clean Si(001)-2×1, with its top two layers of Ge, reaction Si2H6(g) → SiH3* + SiH3* (dissociative adsorption; the two halves go to neighbouring atoms of two dimers in one row) at whichever two nearby dimer atoms give the lowest path (bare Ge and bare Ge), 2.36 nm² cell by RPBE//r2SCAN+rVV10 (remark: not checked against measurements) -> adsorption energy before reaction (negative if bound) 0.22 eV, reaction energy with the separated reactants as the zero of energy, to the product -0.70 eV, reaction energy at the most stable site found, from separated reactants to product -0.98 eV